Computed values

Within rev-vdW-DF2, Pd2AuIn (P4/mmm) is found to have a density of states N(E) averaged over approximately EF ± 0.4 eV of 0.229 states/eV per atom.